bare (010) surface of β-Ga₂O₃, band of the Hf-O stretch of O bonded to two Ga and Hf (mixed with the Ga-O stretch of O bonded to two Ga and Hf; skeletal bend at Ga bonded to five O; one mode per cell) at the reacting site after the step HfCl4 → HfCl3* + Cl*, 1.4 nm² surface cell / rev-vdW-DF2 (remark: not checked against measurements; other bonds also changed, which the equation doesn't show; the product may have lower forms) / IR intensity per cell from the dynamic dipole normal to the surface: 25 km/mol
amorphous InGaZnO₄ surface model (OH coverage = 6.9 nm⁻²), band of the Hf-O stretch of O bonded to Ga and Hf (mixed with the Ga-O stretch of O bonded to Ga and Hf; one mode per cell) at the reacting site after the step O-H* + HfCl4 → O-HfCl3* + HCl, 1.2 nm² surface cell / DFT (PBEsol) (remark: not checked against measurements; one small patch, and a learned potential made the glass; the product may have lower forms; rough, from few k-points) / integrated IR absorption intensity per cell, summed over both in-plane polarisations: 200 km/mol
uncovered (111) face of iridium, band of the skeletal bend at N bonded to two C and two Ir (mixed with the rock of CH3 bonded to N; the highest in wavenumber of 3 such; one mode per cell) at the reacting site before the step SiMe3* → SiMe2* + Me* (earlier: SiMe3(NMe2) dissociates at its bond to NMe2), 1.0 nm² surface cell / DFT (PBEsol) (remark: not checked against measurements) / IR intensity per cell from the dynamic dipole normal to the surface: 0.1 km/mol
hydroxylated (1-102) surface of α-Al₂O₃ at OH coverages of 4.1 nm⁻² (terminal) and 4.1 nm⁻² (bridging), band of the bend of OH bonded to three Al (the 3rd highest in wavenumber of 4 such; one mode per cell) at the reacting site after the step O-H* + SiMe3(NMe2) → O-SiMe3* + HNMe2, 1.2 nm² surface cell / DFT (PBEsol) (remark: not checked against measurements; the product may have lower forms) / IR intensity per cell from the dynamic dipole normal to the surface: 9.5 km/mol
hydroxylated α-cristobalite SiO₂(101) (single silanols, 4.9 OH/nm²), band of the O-H stretch of hydrogen-bonded OH bonded to Si (the lower in wavenumber of 2 such; one mode per cell) at the reacting site after the step O-H* + SiMe3(OMe) → O-SiMe2(OMe)* + CH4, 1.6 nm² surface cell / rev-vdW-DF2 (remark: not checked against measurements; the product may have lower forms) / IR intensity per cell from the dynamic dipole normal to the surface: 190 km/mol
bare Mo(110), band of the bend of SiH bonded to four Mo (the higher in wavenumber of 2 such; one mode per cell) at the reacting site after the step SiH2Cl* → SiH2* + Cl* (earlier: SiH2Cl2 dissociates at its bond to Cl), 1.1 nm² cell / r²SCAN+rVV10 (remark: not checked against measurements; the product may have lower forms) / IR intensity per cell from the dynamic dipole normal to the surface: 3.5 km/mol
(0001) surface of β-Si₃N₄ bearing 6.0 NH₂ and 6.0 NH per square nanometer, band of the Si-N stretch of NH2 bonded to Hf and Si (one mode per cell) at the reacting site after the step N-H* + Hf(NEtMe)4 → N-Hf(NEtMe)3* + HNEtMe, 1.5 nm² surface cell / DFT (PBEsol) (remark: not checked against measurements; the product may have lower forms; rough, from few k-points) / integrated IR absorption intensity per cell, summed over both in-plane polarisations: 30 km/mol
hydroxylated m-HfO₂(001) with 7.6 bridging OH/nm², band of the bend of OH bonded to two Hf (the 2nd highest in wavenumber of 5 such; one mode per cell) at the reacting site after the step O-H* + (O)2HfCl2* → (O)3HfCl* + HCl (earlier: HfCl4 binds at O-H and loses Cl as HCl, then the grafted group loses Cl as HCl to another O-H; one surface proton had also moved), 1.1 nm² surface cell / r²SCAN+rVV10 (remark: not checked against measurements; the product may have lower forms) / IR intensity per cell from the dynamic dipole normal to the surface: 0.4 km/mol
Si(100)-(2×1), with one OH and one H on each dimer, and every OH on the same side of the row, band of the umbrella of CH3 bonded to N (3 modes per cell) at the reacting site after the step O-H* + Hf(NEtMe)4 → O-Hf(NEtMe)3* + HNEtMe, 1.2 nm² cell / DFT (PBEsol) (remark: not checked against measurements; the product may have lower forms) / IR intensity per cell from the dynamic dipole normal to the surface: 0.8 km/mol
clean p(2×2)-reconstructed Ge(100) surface with asymmetric dimers, band of the symmetric C-H stretch of CH3 bonded to N (5 modes per cell) at the reacting site after the step Hf(NMe2)4 → Hf(NMe2)3* + NMe2*, 1.3 nm² surface cell / r²SCAN+rVV10 (remark: not checked against measurements; the product may have lower forms) / IR intensity per cell from the dynamic dipole normal to the surface: 130 km/mol
AlN(10-10) slab with a single H adsorbed on every top-layer N and a single NH₂ on every top-layer Al, band of the rock of NH2 bonded to Al (mixed with the wag of NH2 bonded to Al and Hf; the higher in wavenumber of 2 such; 2 modes per cell) at the reacting site before the step N-H* + N-Hf(NH2)3* → (N)2Hf(NH2)2* + NH3 (earlier: HfCl4 binds at N-H and loses Cl as HCl, then NH3 replaces the grafted group's Cl with NH2, releasing HCl (three times)), 0.9 nm² surface cell / r²SCAN+rVV10 (remark: not checked against measurements) / IR intensity per cell from the dynamic dipole normal to the surface: 2.0 km/mol